Calculated properties

Crystal & Symmetry & Case & Functional & Remark & Result \\
\hline
hafnium(IV) silicate & No. 141 & P$_{Si}$ defect, net spin 0 μB at charge -1 and 1 μB at charge -2 & hybrid DFT (HSE06) & it has rearranged away from the named sites; one charge is never the lowest (negative U); the carrier changes its orbital on the way; from an extrapolated curve; such barriers missed their lab check, and real ones can be far lower & classical electron capture barrier at charge -1 from the configuration coordinate diagram 0.64 eV; ΔE$_b$ for e⁻ capture (Marcus), initial charge state -1 0.58 eV; Marcus hole-capture barrier, q = -2 2.32 eV \\
4H-carborundum & No. 186 & C$_{i}$ defect, net spin 0 μB at charge +2 and 1 μB at charge +1 & HISS & from an extrapolated curve; such barriers missed their lab check, and real ones can be far lower & classical electron capture barrier at charge +2 from the configuration coordinate diagram 1.89 eV \\
germanium & - & Cr$_{Ge}$ defect, net spin 2 μB at charge 0 and 3 μB at charge -1 & hybrid DFT (HSE06) & may be a broken-symmetry spin state; the carrier changes its orbital on the way; from an extrapolated curve; such barriers missed their lab check, and real ones can be far lower & classical electron capture barrier at charge 0 from the configuration coordinate diagram 0.22 eV; height of the crossing point above the initial-state minimum in the configuration coordinate diagram, hole capture at q = -1 0.09 eV \\
quartz (silicon(IV) oxide) & No. 154 & As$_{O}$ defect, net spin 1 μB at charge 0 and 0 μB at charge -1 & DD-r²SCAN & a lower state was found; such barriers missed their lab check, and real ones can be far lower & classical electron capture barrier at charge 0 from the configuration coordinate diagram 1.87 eV; ΔE$_b$ for e⁻ capture (Marcus), initial charge state 0 1.76 eV \\
beta-trisilicon tetranitride & - & O$_{N}$ defect, on the N site with 3 Si neighbours at a mean 1.74 Å, net spin 1 μB at charge -2 and 0 μB at charge -3, in a metastable form at charge -3 & hybrid DFT (HSE06) & it has rearranged away from the named sites; one charge is never the lowest (negative U); such barriers missed their lab check, and real ones can be far lower & classical electron capture barrier at charge -2 from the configuration coordinate diagram 0.03 eV; ΔE$_b$ for e⁻ capture (Marcus), initial charge state -2 0.02 eV \\
m-hafnium(IV) oxide & - & N$_{i}$ defect, net spin 1 μB at charge -2 and 0 μB at charge -3 & HISS & one charge is never the lowest (negative U); the same atoms are lower as another defect; the carrier changes its orbital on the way; such barriers missed their lab check, and real ones can be far lower & classical electron capture barrier at charge -2 from the configuration coordinate diagram 0.22 eV; ΔE$_b$ for e⁻ capture (Marcus), initial charge state -2 0.10 eV \\
α-aluminum(III) oxide & No. 167 & Se$_{O}$ defect, net spin 1 μB at charge +1 and 0 μB at charge 0 & DD-r²SCAN & one charge is never the lowest (negative U); such barriers missed their lab check, and real ones can be far lower & height of the crossing point above the initial-state minimum in the configuration coordinate diagram, hole capture at q = 0 1.07 eV; Marcus hole-capture barrier, q = 0 0.84 eV \\
gallium mononitride & - & V$_{Ga}$-As$_{N}$ complex, net spin 0 μB at charge -1 and 1 μB at charge -2 & HISS & the same atoms are lower as another defect; a lower electronic state was found; one charge is never the lowest (negative U); such barriers missed their lab check, and real ones can be far lower & classical electron capture barrier at charge -1 from the configuration coordinate diagram 0.01 eV; ΔE$_b$ for e⁻ capture (Marcus), initial charge state -1 0.05 eV \\
indium gallium zinc oxide & No. 10 & P$_{O}$ defect, with its cations ordered, on the O site with 3 In + 1 Zn neighbours at a mean 2.12 Å, net spin 0 μB at charge +7 and 1 μB at charge +6, in a metastable form at charge +6 & HISS & it has rearranged away from the named sites; one charge is never the lowest (negative U); an unsure charge correction; from an extrapolated curve; such barriers missed their lab check, and real ones can be far lower & classical electron capture barrier at charge +7 from the configuration coordinate diagram 0.07 eV; ΔE$_b$ for e⁻ capture (Marcus), initial charge state +7 0.03 eV; Marcus hole-capture barrier, q = +6 0.22 eV \\
β-gallium sesquioxide & No. 12 & C$_{O}$ defect, on the O site with 3 Ga neighbours at a mean 1.91 Å, net spin 1 μB at charge +3 and 0 μB at charge +2, in a metastable form at charge +3 & hybrid DFT (HSE06) & it has rearranged away from the named sites; one charge is never the lowest (negative U); the host also self-traps holes; such barriers missed their lab check, and real ones can be far lower & height of the crossing point above the initial-state minimum in the configuration coordinate diagram, hole capture at q = +2 0.03 eV; Marcus hole-capture barrier, q = +2 0.01 eV \\
zinc-blende SiGe & - & Fe$_{i}$ defect, an ordered alloy, net spin 3 μB at charge +1 and 2 μB at charge 0 & DFT (r2SCAN) & from an extrapolated curve; such barriers missed their lab check, and real ones can be far lower & classical electron capture barrier at charge +1 from the configuration coordinate diagram 0.91 eV; height of the crossing point above the initial-state minimum in the configuration coordinate diagram, hole capture at q = 0 0.00 eV \\
elemental silicon & - & O$_{i}$-Se$_{Si}$ complex, net spin 1 μB at charge +1 and 0 μB at charge 0 & hybrid DFT (HSE06) & from an extrapolated curve; such barriers missed their lab check, and real ones can be far lower & classical electron capture barrier at charge +1 from the configuration coordinate diagram 0.47 eV \\